{"formula": "gas-phase reaction Te(NMe2)2 → TeH(NMe2) + MeN=CH2", "xc": "PBE0-D3(BJ)", "remark": "not checked against measurements", "single-step barrier height in enthalpy at 298 K [kJ/mol]": 179.6, "Δ‡S (one step, 298 K, 1 bar) [J/(mol K)]": 11}
{"formula": "zinc-blende AlAs", "case": "Al-site Sb (Sb_Al), neutral, 1e20 defects/cm³, 300 K, relaxation-time approximation", "xc": "PBEsol (partly with r²SCAN force constants) + T-matrix and Boltzmann transport", "remark": "the same calculation in r2SCAN missed its lab check; from a small supercell, whose images affect the defect strongly", "phonon frequency f_50 at 50% of the accumulated κph [THz]": 2.6, "mean free path below which phonons carry 50% of the heat [nm]": 84}